Within optB88-vdW//r2SCAN+rVV10, tetrakis(tert-butoxo)hafnium adsorbed on a full inhibitor layer of (dimethylamino)trimethylsilane (bound by SiMe3(NMe2) + H* → SiC3H9* + C2H7N; 2.8 per nm²) on amorphous SiO2 surface with an OH density of 4.1 nm⁻² (1.45 nm² cell) (remark: not checked against measurements; one patch of a glass that a learned potential made; the slab has a lower form) is found to have an energy of molecular adsorption, with negative values meaning bound of -1.20 eV.
Within optB88-vdW//r2SCAN+rVV10, MoOCl4 adsorbed on bare amorphous Al2O3 (1.11 nm² cell) (remark: not checked against measurements; one patch of a glass that a learned potential made; the adsorbed molecule has a nearly broken bond) is found to have an energy of molecular adsorption, with negative values meaning bound of -2.25 eV.
Within r2SCAN+rVV10, bis(ethylcyclopentadienyl)ruthenium adsorbed on a full inhibitor layer of CF3COOH (bound by CF3COOH → C2O2F3* + ½ H2; 6.3 per nm²), less one molecule per cell, on bare Ru(0001) slab (1.57 nm² cell) (remark: not checked against measurements; the inhibitors move aside, over an unknown barrier) is found to have an energy of molecular adsorption, with negative values meaning bound of -0.94 eV.
Trichloro(cyclopentadienyl)hafnium adsorbed on bare W(110) slab (1.13 nm² cell) was studied in optB88-vdW//r2SCAN+rVV10 (remark: not checked against measurements; the adsorbed molecule has a nearly broken bond), where its energy of molecular adsorption, with negative values meaning bound equals -2.74 eV.
Bis(acetylacetonato)dioxomolybdenum adsorbed on a full inhibitor layer of acetylacetone (enol) (bound by Hacac + NH2* → C5H7O2* + NH3; 3.4 per nm²), less one molecule per cell, on amorphous Si3N4 with 4.3 NH2 and 4.3 NH per nm² (1.16 nm² cell) was studied in optB88-vdW//r2SCAN+rVV10 (remark: not checked against measurements; crowded by its periodic images; one patch of a glass that a learned potential made; the slab has a lower form), where its energy of molecular adsorption, with negative values meaning bound equals -1.35 eV.
Pyrrole adsorbed on amorphous HfO2 surface with an OH density of 6.7 nm⁻² (1.19 nm² cell) was studied in rev-vdW-DF2//r2SCAN+rVV10 (remark: not checked against measurements; one patch of a glass that a learned potential made), where its energy of molecular adsorption, with negative values meaning bound equals -0.70 eV.